Compound & Space group & Case & Method & Remark & Change in the rigid work of separation per In atom (from the pure crystal's) [eV] & Peak traction (in rigid separation, estimated at r2SCAN's peak opening) [GPa] & Relative change in the peak traction (from the pure crystal's, estimated at r2SCAN's peak opening) [%] \\
\hline
ruthenium (Ru) & No. 194 & (0001) cleavage with In replacing Ru atoms at the fracture plane, 3.95 In atoms/nm² (1 per 4 primitive surface cells), charge-neutral supercell, cleaved between atomic layers 2.13 Å apart & r2SCAN+rVV10 on r2SCAN geometries & not checked against measurements; r2SCAN probably overstates the clean faces' magnetism & -1.93 & 34.7 & -17.3 \\